Calculated properties

Task: estimate the PBE+D3 result for a v_P^{×} center (next to 2 Al and 2 Ga) in In2GaAl2P5 (Cm) (30-atom supercell, referenced to the pure elements) (remark: doubtful: it includes the strain energy of another functional's geometry).
Answer: ΔEf 3.95 eV

Task: estimate the PBE result for a v_Rh^{×} center in B2 MgRh (Mg-rich limit, 32-atom supercell).
Answer: ΔEf 0.22 eV

Task: estimate the PBEsol+D3(BJ) result for a two-dimensional structure of GaSe.
Answer: electron affinity χ 3.90 eV

Task: estimate the PBEsol result for an I_Cl center in H6AlO4Cl (C2/c) (on 1 of 4 sublattice sites).
Answer: calculated width of the largest electronic gap close to EF 4.784 eV and calculated energy gap between occupied and unoccupied states 4.784 eV

In experiments on MgNb2O6 (magnocolumbite, Pbcn), the density is 4.99 g/cm³.
Q: What does PBE give for MgNb2O6 (P-421m)?
A: The unit cell dimension a is 4.759 angstrom, the c lattice constant is 9.375 angstrom, the density is 4.788 g/cm³, the mean NN distance is 1.935 angstrom and the minimum distance between any two atoms is 1.835 angstrom.

Q: What does r2SCAN give for KNb4O5F (P4/mmm)?
A: The average DOS within approximately ±0.4 eV of the Fermi level is 0.194 states/eV per atom.

Q: What does r2SCAN give for a v_S^{×} center in ordered SrSe0.75S0.25 (Pm-3m) (simulation box of 32 atoms)?
A: The mean radial shift ⟨Δr⟩ of the defect's first neighbours (negative if inward) is 0.045 angstrom and the maximum change in position of a host atom is 0.045 angstrom.

Task: estimate the PW91 result for a Cl_Se center in a sheet of BiSbSeTe2 (on 1 of 4 sublattice sites).
Answer: electron work function 4.09 eV

Experimentally, the (110) surface of AlSb (F-43m) has an ionisation energy of 5.22 eV (single crystal, (110) face, 2e+17 carriers per cm³, 300 K, p-type, photoemission threshold).
Task: estimate the HSE06@PBE result for AlSb(110) (13.2 Å thin film).
Answer: ionization energy 5.13 eV

Task: estimate the WC result for TaMoN (P4/nmm).
Answer: average DOS within approximately ±0.2 eV of the Fermi level 0.250 states/eV per atom

Q: What does PBEsol+D3(BJ) give for the (11-20) surface of AgBiS2 (R-3m) (6.2 Å film) (remark: doubtful: it includes the strain energy of another functional's geometry)?
A: The γ_surf is 0.60 J m⁻².

Q: What does r2SCAN give for a C_N center (next to 3 Mn and 3 Mo) in MgMnMo2N4 (P-3m1) (dopant: C, 25%)?
A: The unit cell dimension a is 2.914 angstrom, the c lattice constant is 10.78 angstrom, the mean dopant-site bond length (CN = 6) is 2.132 angstrom and the relative variation of the volume per atom is -1.349 %.

Task: estimate the PET-OMAD-S (machine-learned potential) result for Na8MgIn3Pb4 (P-6m2).
Answer: enthalpy of formation -0.12 eV/atom

Task: estimate the LDA result for LuGaAl6O12 (R3) (remark: doubtful: it includes the strain energy of another functional's geometry).
Answer: enthalpy of formation -3.24 eV/atom

Q: What does r2SCAN give for Zr2NbC2N (P-3m1)?
A: The average DOS within approximately ±0.4 eV of the Fermi level is 0.248 states/eV per atom.

Task: estimate the PBE result for Co2C(001) (Pnnm) (5.7 Å thin film).
Answer: electron work function 5.10 eV